Computed values

gas-phase reaction SiCl(CH3)3 + Si(NH2)(OSiH3)3 → Si(CH3)3(NH2) + SiCl(OSiH3)3, second reactant: a molecular model of an amino group on oxide; surface modeled: silicon oxynitride
functional: ωB97M-V//ωB97X-D3(BJ)
remark: not checked against measurements
H(TS) − ΣH(isolated starting reactants) at 298 K for step 2 of 2 on the singlet path: 33.4 kJ/mol

gas-phase SnH2(CF3) fragmenting into SnH(CF3) and atomic hydrogen
functional: B2GP-PLYP-D3(BJ)//ωB97X-D3(BJ)
remark: not checked against measurements
bond strength (BDE, 0 K): 1.78 eV

a-SiCN:H with 39 at.% H (modeled as Si36N22C28H54), one H2O molecule, at the minimum-energy site of one simulation cell, centre 2.08 Å from the closest atom of the guest-free glass, closest contact H···H = 1.69 Å
functional: rev-vdW-DF2 on r²SCAN+rVV10 geometries
remark: not checked against measurements; the glass is a bond-switching model; for the intact gas, which may also react with the glass
solution energy E_sol (gas-phase reference, negative = bound): -0.43 eV

amorphous In-Ga-Zn-O (In:Ga:Zn = 1:1:2), Zn atom (neighbours O at 1.92, 2.00 and 2.06 Å; H at 1.65 Å; nearest metal Zn at 2.81 Å; 1.65 Å from the defect) at an O vacancy holding one H (charge +1; as H on metal; the missing O was bonded to 1 In and 2 Zn; nearest metals Zn at 1.8 Å, In at 2.0 Å, Zn at 2.8 Å, Zn at 2.9 Å and Zn at 3.0 Å)
functional: LAK on r²SCAN geometries
remark: such values missed their lab check; a learned potential made the glass
⁶⁷Zn quadrupole coupling constant (C_Q): -21.5 MHz
asymmetry parameter η of the electric field gradient tensor: 0.23

reaction Rh(EtCp)(cod)* + H* → Rh(cod)* + EtCpH* on Rh(211), EtCpH: 1-ethylcyclopentadiene, cod: 1,5-cyclooctadiene
functional: rev-vdW-DF2
remark: this method missed its lab check; the barrier may be far too high, as the path may not begin at the reactant's lowest pose; only an estimate, as no saddle converged
barrier height from the separately adsorbed reactants: 1.44 eV

α-quartz SiO2 (space group P3221, #154), (F_O + H_i) complex, lowest formation energy configuration for each q
functional: HSE06 hybrid DFT
remark: the pair may not be bound; not checked against measurements
ΔE_form at ε_vol = -1.5% (hydrostatic), q = -2, EF at VBM: 55 meV
ΔE_form at ε_vol = +1.5% (hydrostatic), q = -2, EF at VBM: -58 meV
E_form(ε_biax = -2%) − E_form(ε_biax = 0), (001) plane, q = -2, EF = EV: 139 meV
E_form(ε_biax = +2%) − E_form(ε_biax = 0), (001) plane, q = -2, EF = EV: -142 meV
ΔE_form (-1% strain, uniaxial stress ∥ [100], q = -2, EF at VBM, most stable orientation): 29 meV
ΔE_form (+1% strain, uniaxial stress ∥ [100], q = -2, EF at VBM, most stable orientation): -61 meV

the reaction SiFI3* → SiI3* + F* on Ni/Si-terminated NiSi(111)
functional: harmonic transition-state theory on r²SCAN+rVV10//rev-vdW-DF2
remark: the same calculation in rev-vdW-DF2 missed its lab check on barriers; the path may rise further; only an estimate, as no saddle converged; further bonds break past the saddle
lg(k_fwd/s⁻¹) at 200 °C: 8.7
lg(k_fwd/s⁻¹) at 300 °C: 9.4
lg(k_fwd/s⁻¹) at 400 °C: 9.8
log10(k_rev/s⁻¹) at 300 °C, per site at unit coverages: -6.0
log10 of the reactive uptake coefficient per gas-surface collision at T = 300 °C: -1.6

the gas-phase dissociative electron attachment e⁻ + NH2I → NHI⁻ (as loosely held pieces) + H
functional: PBE0-D3(BJ)//ωB97X-D3(BJ)
remark: not checked against measurements; a ground state's spin is unsure
0 K thermochemical threshold energy: 2.32 eV

PF3/MoSi2(110) adlayer (tetragonal, Mo/Si-terminated substrate), surface cell area 1.25 nm²
functional: optB88-vdW//rev-vdW-DF2
remark: not checked against measurements
average E_ads at 5.6 adsorbates/nm², negative for exothermic adsorption: -1.81 eV

COOH(a) → COH(a) + O(a) on the Mo(110) facet
functional: rev-vdW-DF2
O-C bond length in the transition state (breaking bond): 1.67 Å
rigid-slab imaginary frequency at the first-order saddle point, given as a positive number: 371 1/cm
net Bader charge of the adsorbate at the transition state: -1.27 e
change in forward activation energy on including zero-point energy: -0.07 eV

wurtzite AlN with Dy on 4.17% of the cation sites, stress-free, one quasi-random Al46Dy2N48 cell, single domain
functional: GGA-PBEsol
remark: not checked against measurements
elastic stiffness coefficient c11 (Voigt notation): 355 GPa
elastic stiffness coefficient c12 (Voigt notation): 135 GPa
elastic stiffness coefficient c13 (Voigt notation): 111 GPa
elastic stiffness coefficient c33 (Voigt notation): 328 GPa
elastic stiffness coefficient c44 (Voigt notation): 104 GPa

amorphous In-Zn oxide (In:Zn = 1:2), O atom (neighbours Zn at 2.11 Å (which has 4 O), In at 2.17 Å (4 O), In at 2.31 Å (6 O), In at 2.35 Å (6 O), In at 2.54 Å (4 O); 2.87 Å from the defect) at an O vacancy (charge +1; the missing O was bonded to 4 In; nearest metals In at 1.9 Å, In at 2.0 Å, In at 2.5 Å, Zn at 2.9 Å and In at 3.0 Å)
functional: r2SCAN meta-GGA
remark: a learned potential made the glass; it may ionize in a larger cell; this form is never the stable one in HSE06
Ns↑ − Ns↓ in the atom's PAW sphere: 0.010 electrons
p spin population ρp inside the atom's PAW sphere: 0.094 electrons

tetragonal PbTiO3, Zn_i
functional: r²SCAN with HSE06 band edges
remark: a lower state may be missing; a further charge may be stable
max. stable charge state q: 2 e
q_min (lowest stable charge state): 0.00 e

borophosphosilicate glass (Si28B6P4O75, B:P:Si = 3:2:14), one H2 molecule, at the limiting constriction of one cell, ringed by 5 Si, 1 B, 1 P and 7 O atoms, centre 2.1 Å from the nearest atom of the unperturbed matrix, nearest contact H–O at 2.38 Å, in the transition state
functional: r²SCAN+rVV10
remark: the glass is a bond-switching model
largest harmonic wavenumber of the guest species with the host immobilized: 4430 1/cm
2nd highest harmonic vibrational wavenumber of the guest in the rigid glass: 640 1/cm
3rd highest harmonic frequency of the guest (host atoms fixed): 490 1/cm
rigid-host harmonic frequency ω of guest mode 4 (in descending order of frequency): 370 1/cm
rigid-host harmonic frequency ω of guest mode 5 (in descending order of frequency): 240 1/cm

gas-phase reaction BiMe2(OEt) → BiMe2 + OEt
functional: PBE0-D3(BJ)
reactant Bi-O distance to the leaving group: 2.078 Å
total Mayer-Wiberg bond order to the leaving ligand: 0.73
relaxed force constant of the bond that breaks: 254 N/m
net charge on the dissociating ligand in the undissociated reactant from Bader analysis: -0.61 e
non-ZPE-corrected dissociation energy to fragments in their unrelaxed geometries: 268 kJ/mol

Sr2Pd (space group Pnma, #62), crystal structure from r2SCAN, cell edges b, a, c in order of increasing length
functional: r²SCAN + SOC
ρλ along the a axis at constant λ: 43.8 ×10⁻¹⁶ Ω m²
b-axis ρ₀λ figure of merit in the constant-mean-free-path approximation: 49.2 ×10⁻¹⁶ Ω m²
resistivity–mean free path product for transport along c, constant-λ approximation: 37.3 ×10⁻¹⁶ Ω m²
product of bulk resistivity and electron mean free path ρ0λ (constant λ, conductivity averaged over directions): 42.9 ×10⁻¹⁶ Ω m²